DFT results

[MACE-MPA-0 (machine-learned potential)] trigonal TaTiSiC3 [P3m1, trigonal] (remark: without LO-TO splitting): top zone-centre optical mode = 664 cm⁻¹
[DFT (r2SCAN)] L12 NbRh3, -1.5% biaxial strain in the (110) plane (remark: without LO-TO splitting): top zone-centre optical mode = 241 cm⁻¹